Simulation summary

AgCuInGaTe4 [I-4], temperature: 900, bands: hse06, carriers: holes, doping: 19 by r2SCAN's bands fitted to HSE06's (with spin-orbit coupling) → E_CBM − E_VBM of the bands used (HSE06+SOC) 0.90 eV
WBSe3 [P-3m1], carriers: holes by a thermal average over PBEsol's bands (fitted to HSE06's, with spin-orbit coupling) → m*h,cond (HSE06 bands) 0.653 m_e
CaCu2Al [R-3m, #166] by r2SCAN → magnetic moment 0.00 μ_B/atom
Zr5Pb2Te [Cmcm], (130) surface by r2SCAN+rVV10 → surface formation energy 1.44 J/m2
Cu5Te4 [Pmm2, #25] by PBEsol → formation energy from the elements -0.05 eV per atom
Ge2SbO6 [P42/mnm] by r2SCAN, for the best-conducting or the mean polarisation → ħω_p of the lowest plasmon (most conductive polarisation or polarisation average) 1.37 eV
VMnCo4Ge2 [Amm2] by r2SCAN → V/N 11.8 Å³ per atom
terbium niobate [I4_1/amd, #141] by r2SCAN (remark: 4f moments left out) → magnetic moment 0.00 μ_B/atom